Calculated properties

crystal	symmetry	method	volume per atom [A^3/atom]
TbRu2GeC	Cmcm	PET-OMat-S (machine-learned potential)	15.8